Calculated properties

When HgKSb (P63/mmc) is calculated with revPBE, the lowest optical phonon at the zone centre (negative if imaginary) is 17.38 cm⁻¹. We ran PBEsol on ordered Sn0.25Si0.25Ge0.5 (Pmm2) (remark: doubtful: the k-mesh, or the interpolation on it, may be too coarse) and found that its density of states within about 0.2 eV of the Fermi level is 0.367 states/eV per atom. When Lu2Si3N4O3 (P-421m) is calculated with r2SCAN, the hole mass (harmonic mean over directions) is 1.527 m_e, the shear modulus (Hill average) is 102.0 GPa, the Young's modulus (Hill average) is 256.2 GPa, the elastic constant C11 is 327.9 GPa and the elastic constant C12 is 133.5 GPa. When GeSi2O6 (C222) (+3% biaxial strain in the (001) plane) is calculated with PW91, the electron effective mass is 0.54 electron masses. When ordered Si0.5Ge0.5O2 (I-4m2) is calculated with HSE06, the calculated smallest direct gap is 5.706 eV. When MgCdZnO3 (P21) (+3% biaxial strain in the (001) plane) is calculated with HSE06@PBE, the calculated smallest direct gap is 2.595 eV. When CdZnS2 (R3m) is calculated with HSE06@PBE, the calculated band gap is 2.21 eV. When Cr2Ag4O5 (Fddd) is calculated with PBE+U, the calculated gap between filled and empty bands at the mesh's k-points, which can be wider than the band gap (0 if under 0.1 eV) is 0.00 eV.